DFT results

Task: estimate the optB88-vdW result for CuScCl4 (P2/m, #10) (same cell size and shape as CuInCl4).
Answer: theoretical band gap 0.60 eV

Q: What does PBE give for HfZr3Ti2N6 (P-3m1, #164) (under uniaxial strain of +1% in the [11-20] direction)?
A: The theoretical band gap is 0.00 eV.

Q: What does r2SCAN+rVV10 give for ordered Sn0.25Ge0.375Si0.375 (Cm, #8) (+1.6% [001] uniaxial strain, lateral dimensions fixed)?
A: The theoretical band gap is 0.00 eV.

Q: What does HSE06 give for GeZn6O7 (C2/m, #12)?
A: The theoretical band gap is 1.97 eV.

Task: estimate the HSE06 result for rhombohedral BiAlO3 (R3c) (at 10 GPa).
Answer: theoretical band gap 3.87 eV

Q: What does rSCAN give for WMo2Si6 (C222, #21) (+0.75% (010) biaxial strain) (remark: doubtful: so small a gap may close between the k-points)?
A: The theoretical band gap is 0.02 eV.

Q: What does PBE give for ZnPtF6 (R-3, #148) (same cell size and shape as NiPtF6)?
A: The theoretical band gap is 2.09 eV.

Q: What does rev-vdW-DF2 give for Ge2Sc4Se3Te5 (R3m, #160)?
A: The theoretical band gap is 0.00 eV.

Q: What does BLYP give for an isolated sheet of TiSTe (remark: doubtful: so small a gap may close between the k-points)?
A: The theoretical band gap is 0.04 eV.

Q: What does revPBE give for Pb2ZrTiO6 (P4mm)?
A: The theoretical band gap is 2.47 eV.

Experiment gives unstrained CaLa2S4 (Th3P4 type, I-43d) a band gap of 2.7 eV (powder).
Q: What does r²SCAN give for calcium lanthanum sulfide (I-42d, #122) (+2% (001) biaxial strain)?
A: The theoretical band gap is 2.61 eV.

Task: estimate the r²SCAN result for ScGaO3 (Pm-3m, #221).
Answer: theoretical band gap 0.00 eV

Q: What does HSE06@PBE give for cubic double perovskite Ba2BiSbO6 (+2.4% (001) biaxial strain)?
A: The theoretical band gap is 2.53 eV.

Task: estimate the r²SCAN result for cubic potassium bismuthide (Fm-3m, #225).
Answer: theoretical band gap 0.80 eV

Q: What does r²SCAN give for Li5AgTe3 (P-62m, #189)?
A: The theoretical band gap is 0.61 eV.

Q: What does r2SCAN+D3(BJ) give for B3P2As (I-4m2) (-1% uniaxial strain along [100])?
A: The theoretical band gap is 1.21 eV.